formula  symmetry  theory  percent change of axes for 1 percent of volume (a)  percent change of axes for 1 percent of volume (c)
CaIn2P2  P63/mmc  r2SCAN meta-GGA  0.33  0.34